CdZn₂Te₃ in Cc, No. 9 by HSEsol -> magnetization M 0.00 μB per atom
SrTi2O5 in Cmcm, interstitial Ti by the study of a defect in HSE06 (with r2SCAN's lattice and size correction) -> HSE06 ionization energy of the deepest defect level, measured from the nearer band edge 0.48 eV
Sr₆Nb₇O₂₁ in R-3, No. 148, point defect v_O⁰, O-rich by r2SCAN -> energy of formation 6.59 eV
Cu₃GaSe₄ in I-42m, No. 121 by r2SCAN -> magnetization M 0.00 μB per atom